Simulation summary

compound	symmetry	case	theory	result	measured
CoNi$_2$	-	(001) surface slab, ~10 Å thick, outermost Ni replaced by Ru	GGA-PBEsol	DOS within ~0.2 eV of E$_F$ 1.313 states/eV per atom; spin polarisation in the vicinity of the Fermi level -51.22 %; largest on-site spin moment 1.756 μB	-
CsKNa$_2$Te$_2$	P$\bar{3}$m1, #164	-	GGA-PBEsol	E$_f$ -1.0 eV/atom	-
ZrS3	P21/m	sheet, 2 layers	HSE06@PBE	calculated band gap E$_g$ 2.2 eV	bulk ZrS3 (ZrSe3 type, P21/m): optical gap 2.08 eV (single crystal, indirect exciton gap, E perpendicular to b, optical absorption)
GeLaNi	P6$_3$/mmc, #194	(11$\bar{2}$0) surface, 6.2-Å-thick slab	HISS	workfunction 3.5 eV	-